Simulation summary

Ti4Mn2Rh4Au2Al3Ga (Fmm2, no. 42) by DFT (PBEsol) -> density of states within about 0.4 eV of the Fermi level 0.456 states/eV per atom, energy of mixing from Ti2MnRh2AuGa2 and Ti2MnRh2AuAl2 in the P-4m2 structure -0.105 meV/atom
YRu2Ga2C (P4/mmm, no. 123) by v2-sregTM -> density of states within about 0.4 eV of the Fermi level 0.441 states/eV per atom
Ti3Ir2Si3 (Cmcm, no. 63), Ru_Ir, 1 out of 12 by DFT (PBEsol) -> density of states within about 0.4 eV of the Fermi level 0.664 states/eV per atom
Ru2Al3 (I4/mmm), As substituting for Al (next to 6 Al and 8 Ru), 16.7% As by HSE06 hybrid DFT (remark: doubtful: the average over energy may be far from the value at the Fermi level itself, and can even change the other way) -> density of states within about 0.4 eV of the Fermi level 0.106 states/eV per atom
Hf2NiSi3 (Fmmm, no. 69), Si_Ni^{0}, 36-atom supercell by HSE06 hybrid DFT -> density of states within about 0.4 eV of the Fermi level 0.256 states/eV per atom
Cu6InSn (P-6m2) by DFT-LDA -> density of states within about 0.4 eV of the Fermi level 0.291 states/eV per atom
SrIrSi (P4/nmm), neutral H interstitial, 24-atom cell by MS2 -> density of states within about 0.4 eV of the Fermi level 0.430 states/eV per atom
Pd5Al3 (Pbam), Pt substituting for Pd (next to 5 Al and 7 Pd), 1 in 20 by HSE06 hybrid DFT -> density of states within about 0.4 eV of the Fermi level 0.266 states/eV per atom